Calculated properties

[rev-vdW-DF2] vanadium on W's site beside O on Se's site in free-standing monolayer 2H-WSe2 (remark: not checked against measurements): binding energy E_b for neutral pair from neutral constituents (energy cost of separating the pair) = 0.08 eV
[rev-vdW-DF2] vacancy–substitutional complex V_S–Ta_Mo in a freestanding 2H-MoS2 sheet (remark: not checked against measurements): binding energy E_b for neutral pair from neutral constituents (energy cost of separating the pair) = 0.08 eV